Calculated properties

- elementary reaction Ti(CH3)Cl3(ads) + SiCl3(ads) → Ti(CH3)Cl2(ads) + SiCl4(ads) on the Si/Ti-terminated (131) surface of C54-TiSi2 in the a < b < c setting: harmonic transition-state theory on r²SCAN+rVV10//rev-vdW-DF2 (remark: the same calculation in rev-vdW-DF2 missed its lab check on barriers; the saddle has no imaginary mode on a rigid slab) log10 of the forward rate constant in site⁻¹ s⁻¹ at 200 °C and unit coverages -2.8, log10 of the forward rate constant in site⁻¹ s⁻¹ at 300 °C and unit coverages 0.1, log10 of the forward rate constant in site⁻¹ s⁻¹ at 400 °C and unit coverages 2.1, lg(k_rev/s⁻¹) at 300 °C, site-normalised, unit coverages 11.2
- initially bare Al(110), then modified (added O: 6.7 per nm²), recoil ejection of O from the surface, kick along the outward normal to the O atom, which has 2 O-Al bonds to the surface and is outermost, 0.90 nm² cell at 0 K: r²SCAN molecular dynamics (remark: this method missed its lab check on differences between elements' cohesive energies; from the kinematics of one elastic head-on hit from behind, so not a sputtering threshold) minimum He ion energy needed to transfer the threshold recoil energy 16.1 eV, minimum Ne ion energy needed to transfer the threshold recoil energy 10.4 eV, minimum Ar ion energy needed to transfer the threshold recoil energy 12.6 eV, minimum Kr ion energy needed to transfer the threshold recoil energy 19.1 eV, minimum Xe ion energy needed to transfer the threshold recoil energy 26.6 eV, minimum incident electron energy to transfer the threshold recoil energy 70.2 keV
- Pca2₁ ZrO2 with 6.25% Ba on cation sites, compensated by vacancies on 3.12% of O sites, (111) film at -2% biaxial strain, one quasi-random Zr30Ba2O62 cell, uniform polarization reversal with oxygen crossing the cation planes, through Pbcm: r²SCAN+rVV10 (remark: not checked against measurements) energy barrier to polarisation reversal, ΔEb 95.9 meV per formula unit, energy of the switched state relative to the initial state, with the dopant sites unchanged -4.8 meV per formula unit, spontaneous polarization Ps (half the switched charge along c) 56.6 μC/cm², spontaneous polarisation normal to the film surface, Ps,⊥ 33.7 μC/cm²
- wurtzite aluminium nitride (#186), N_i-N_i complex, charge 0, C1 symmetry, local vibrational mode: the 2nd highest of 3, mainly a stretch of N-N: PBEsol at r²SCAN's lattice vibrational frequency in the harmonic approximation 1195 cm⁻¹
- the aqueous cleavage of the Hf-O bond of Hf(OH)3-OHf(OH)3 (a cluster model of HfO2) by HF2⁻ with NH4⁺, 3 further explicit waters, etchant at 1 mol/L, its parts already together, a path on which the metal first binds the new group: PBE0-D3(BJ)/SMD//B3LYP-D4 (remark: this method missed its lab check; includes the metal's uptake of water; the metal may hold too few waters; forms with a further bridge, which can be much lower, were left out) Gibbs free energy of the reactant complex relative to the separated reactants at 25 °C -74.1 kJ/mol, ΔG for forming the first intermediate, with the bond unbroken and a new non-water ligand on the metal, from the separate reactants at 25 °C -138.2 kJ/mol, Gibbs energy of the Hf–F bond-forming transition state (TS2) at 25 °C measured from the reactants at infinite separation -91.4 kJ/mol, G_rel of intermediate 2 after coordination of a new non-water ligand to the metal and before bond cleavage (25 °C, reference: separated reactants) -147.1 kJ/mol, G(TS3, Hf-O breaking) − ΣG(isolated reactants) at 25 °C -96.3 kJ/mol, Gibbs free energy change from the separated reactants to the product complex at 25 °C -133.3 kJ/mol
- BN (F-43m), vacancy of B, net spin 2 μB at charge +1 and 3 μB at charge 0, in a metastable form at charge +1: HISS (remark: may be a broken-symmetry spin state) mass-weighted displacement ΔQ between charge states +1 and 0 0.53 amu^½ Å, largest atomic displacement between the +1 and 0 charge states 0.06 Å
- In-Zn-O in the amorphous phase (In:Zn at. ratio 5:1), H atom (neighbours In at 1.80 Å (which has 5 O), In at 2.00 Å (5 O); nearest O at 2.44 and 2.53 Å) at an O vacancy holding two H (charge 0; as two H on metals; the missing O was bonded to 3 In; nearest metals In at 2.0 Å, In at 2.3 Å, In at 2.5 Å, Zn at 2.9 Å and In at 3.4 Å): HSE06 on r²SCAN geometries (remark: such values missed their lab check, which had only other elements; a learned potential made the glass) quadrupolar coupling C_Q(²H) 0.073 MHz, quadrupole asymmetry parameter η 0.09
- non-crystalline In–Ga–Zn oxide with [In]:[Ga]:[Zn] = 3:2:1, O atom (bonded to 2 In and 1 Ga at 1.84 to 2.11 Å), defect-free, quenched sample 6: HSE06 on r²SCAN geometries (remark: such values missed their lab check; a learned potential made the glass) ¹⁷O quadrupolar coupling constant C_Q 6.26 MHz
- excess Ag atom dissolved in OSG (SiCOH) with 1 methyl : 3 Si, charge 0, mean over cells' lowest sites: DD-PBE0 on r²SCAN geometries (remark: not checked against measurements; the glass is a bond-switching model) solution energy relative to an isolated Ag atom 0.14 eV
- AlClF adsorbed on Al-terminated NiAl(100): rev-vdW-DF2 q_Bader(ads) -0.73 e, ΔΦ upon adsorption (1 adsorbate per 1.0 nm²) 0.80 eV, highest adsorbate normal-mode frequency (harmonic approximation) 516 cm⁻¹
- 7 atomic layers of N-terminated rocksalt TaN(111) between CsCl-type RhAl(110) leads, listed from the bottom up, matched at 8:12:8 surface cells, strained by up to 2.9%, each crystal's close-packed rows turned from the last one's by 7° then 7°: r²SCAN + Landauer transport (remark: this method missed its lab check on sharp joins of pure metals; an idealized interface; a layer is distorted or partly rebuilt) area-normalized resistance 50.0 fΩ m², average reflection probability R 95.3 %, Landauer conductance per unit cross-sectional area 0.01904 ×10¹⁵ S/m²
- H3O⁺-assisted cleavage of the Si–N bond of SiF3-NHSi(NH2)3 (a Si3N4 model cluster) by HF in water, 3 further explicit waters, etchant at 1 mol/L, its parts already together, associative path: PBE0-D3(BJ)/SMD//B3LYP-D4 (remark: this method missed its lab check) Gibbs free energy of the reactant complex relative to the separated reactants at 25 °C -32.4 kJ/mol, first transition-state Gibbs energy referenced to infinitely separated reactants (silicon–fluorine bond formation and 2 hydrogen transfers, 25 °C) -18.9 kJ/mol, Gibbs energy change from the separated reactants to the first intermediate (adduct) at 25 °C -77.5 kJ/mol, ΔG‡(TS2, H transfer) measured from the separated reactants at 25 °C -42.2 kJ/mol, G(INT2, adduct) − G(separated reactants) at 25 °C -58.4 kJ/mol, ΔG(isolated reactants → TS3) at 25 °C with the Si-O bond forming in TS3 -43.9 kJ/mol